Computed values

Hf2GeSiO8 (I-4) (+0.5% biaxial strain in the (001) plane) was studied in SevenNet-0 (machine-learned potential), where its energy relative to the unstrained cell equals 0.719 meV/atom and its mean in-plane stress, positive in tension equals 2.251 GPa.
Within PBEsol, LiGaMn2O6 (R3) (spins ferromagnetic) is found to have an electron effective mass of 1.29 m_e.
Sr3Ca3Zn2 (Pmmm) was studied in PBEsol, where its density of states within about 0.4 eV of the Fermi level equals 0.971 states/eV per atom and its energy relative to the Pmma order equals 0.435 meV/atom.
Within r2SCAN, Cd3Zn4S5Se2 (R3m) is found to have a formation energy of -0.83 eV/atom.
Sc2AuGa3 (P3m1) was studied in WC, where its density of states within about 0.2 eV of the Fermi level equals 0.260 states/eV per atom.
LiCrTe2 (P-3m1) was studied in r2SCAN0, where its magnetic moment equals 0.75 μB/atom.
Within PBEsol, MoAu4 (C2/m) (+1% biaxial strain in the (010) plane) is found to have a longest distance from Mo to its first shell of neighbours of 2.865 Å and a strain normal to the (010) plane of -1.512 %.
MoPt2Se3Te3 (P3m1) was studied in HSE06 (remark: doubtful: it includes the strain energy of another functional's geometry), where its formation energy equals -0.33 eV/atom.
HgZnSSe (P63mc) was studied in MACE-MPA-0 (machine-learned potential), where its lowest optical phonon at the zone centre (negative if imaginary) equals 22.05 cm⁻¹.
Within r2SCAN, V2Ta3Si4 (P21/c) is found to have a volume of 14.4 Å³/atom.
Within HSE06, MoCuCo (P21/m) (on the lattice of MoIrCo) is found to have a calculated band gap of 0.00 eV.
Within HSE06, spinel CdIn2O4 (Fd-3m) is found to have a calculated band gap of 2.52 eV.
Within r2SCAN+rVV10, C4H12Ag2N4O8Pt (P21/c) (at 2 GPa) is found to have a calculated smallest direct gap of 1.448 eV.
Within HSE06, Ba2SnBi2 (Immm) is found to have a density of states within about 0.2 eV of the Fermi level of 0.357 states/eV per atom.
Within PET-OMat-S (machine-learned potential), NpP (Fm-3m) is found to have a volume of 22.0 Å³/atom.
Mg2SiO4 (P-3m1) (-2.25% uniaxial strain along [1-100]) was studied in MGGAC, where its onset of strong absorption (10 per μm) equals 7.422 eV, its reflectance at 589 nm equals 5.419 %, its refractive index at 589 nm equals 1.607, its extinction coefficient at 589 nm equals 0.000, its refractive index at 193 nm equals 1.807 and its extinction coefficient at 193 nm equals 0.007. Experimentally, unstrained Mg2SiO4 (forsterite) has a refractive index of 1.67 (at 589 nm, single value for birefringent crystal).
Ba2HfZrF12 (C222) was studied in PBEsol, where its volume equals 14.7 Å³/atom.
LaRhSi2 (Cmcm) (-1% uniaxial strain along [010]) was studied in r2SCAN, where its lattice constant a equals 4.345 Å, its lattice constant b equals 16.79 Å, its lattice constant c equals 4.222 Å, its density equals 6.426 g/cm³, its mean distance to the nearest neighbour equals 2.591 Å and its shortest distance from Si to its first shell of neighbours equals 2.371 Å.
Within HSE06, NbCu2CoAl2 (Pmma) (+2% uniaxial strain along [010], other dimensions held) is found to have a calculated band gap of 0.00 eV.
SnTiPtSe6 (P-31c) was studied in rev-vdW-DF2, where its volume equals 23.6 Å³/atom.
Within PBEsol, BaLa5Se8 (I-4) (on the lattice of BaLa5S8) is found to have a density of states within about 0.4 eV of the Fermi level of 0.494 states/eV per atom, a shear modulus (Hill average) of 51.59 GPa, a Young's modulus (Hill average) of 133.7 GPa, an elastic constant C11 of 196.9 GPa, an elastic constant C12 of 64.59 GPa and an elastic constant C13 of 63.66 GPa.
Within r2SCAN+SOC, InAl4Sb2As3 (I-4m2) is found to have an electron effective mass of 0.15 m_e.
Pd2Pt7AuAg (Cm) (+1% biaxial strain in the (010) plane, other dimensions held) was studied in EAM (force field), where its energy relative to the unstrained cell equals 4.846 meV/atom and its mean in-plane stress, positive in tension equals 4.956 GPa.
Within MACE-MPA-0 (machine-learned potential), Pt3IrGe4 (C2/m) is found to have a volume of 17.0 Å³/atom.
Ba3RhC3N3 (P63/m) (+0.8% uniaxial strain along [11-20]) was studied in r2SCAN, where its electron effective mass equals 0.72 m_e.
Cs3NaTe4 (Immm) was studied in vdW-DF-cx (remark: doubtful: the gap is so narrow that the bands may be inverted), where its electron effective mass equals 0.28 m_e.
Within PET-OMAD-S (machine-learned potential), NaLuTe2 (P-6m2) is found to have a transverse speed of sound in a polycrystal of 1.241 km/s and an elastic Debye temperature of 134.5 K.
Within PET-OMat-S (machine-learned potential), Ge6SiC (P3m1) (-3.6% biaxial strain in the (0001) plane, other dimensions held) is found to have an energy relative to the unstrained cell of 30.14 meV/atom and a mean in-plane stress, positive in tension of -7.050 GPa.
Pb3Cl4Br2 (P-3m1) was studied in LDA, where its volume equals 27.8 Å³/atom.
Y2Hg2In (P4/mbm) (-4.5% biaxial strain in the (100) plane, other dimensions held) was studied in r2SCAN, where its density of states within about 0.2 eV of the Fermi level equals 0.575 states/eV per atom, its energy relative to the unstrained cell equals 58.60 meV/atom and its mean in-plane stress, positive in tension equals -9.163 GPa.
Within SCAN, W2MoSe4Te2 (P3m1) (+1.5% biaxial strain in the (0001) plane, other dimensions held) is found to have an electron effective mass of 0.40 m_e.
Within PET-MAD-S 1.6 (machine-learned potential), LaPtAuAl2 (P4/nmm) is found to have a bulk modulus of 98 GPa.